formula & space group & system & theory & remark & result \\
\hline
In2AlGaO6 & #146 & - & DFT-PBE & - & m_e* 0.22 m₀ \\
LaTeCl & Pnma & - & GW (G0W0 from PBE) & - & theoretical E_gap 1.84 eV \\
PdCuSn2 & #51 & - & DFT-PBEsol & - & V/N 19.1 Å3/atom \\
HgGeN2 & #156 & - & DFT-PBEsol & doubtful & near-Fermi-level density of states (DOS, window half-width ≈ 0.4 eV) 0.166 states/eV per atom \\
ferroelectric LiTaO3 & #161 & - & DFT-PBEsol & doubtful & hole effective mass (harmonic mean over directions) 1.820 m₀ \\
Y2TaNbO8 & #115 & 2:2 superlattice & DFT-PBE & - & volumetric mass density 5.360 g/cc; average distance from each atom to its closest neighbor 2.026 Å; cell parameter a 4.020 Å; cell length c 22.23 Å; average distance from Nb to its 6 nearest neighbors 2.011 Å; average distance from Ta to its 6 nearest neighbors 2.013 Å \\
GeBiSbS4 & - & two-dimensional crystal, 180°-twisted bilayer, S-on-Ge stacking & DFT-PBEsol & - & theoretical E_gap 0.00 eV \\
CoIr & #187 & 3:3 superlattice & DFT-PBEsol & - & net spin moment 0.82 μB/atom \\
InGaNAs & Pmm2 & - & MACE-MPA-0 (machine-learned potential) & doubtful: it relaxed to a cell whose proportions differ from the given one's by over 8% & bulk modulus K 75 GPa \\
CsLaHfZrO6 & #38 & 2:2 superlattice & HSE06@PBE & - & theoretical E_gap 5.13 eV \\
Zn2SeS & Cm & - & SevenNet-l3i5 (machine-learned potential) & - & enthalpy of formation -0.75 eV per atom \\
In2Te3 & - & two-dimensional crystal, two monolayers in the same orientation, tellurium above tellurium & DFT (LDA) & - & electron work function 5.49 eV \\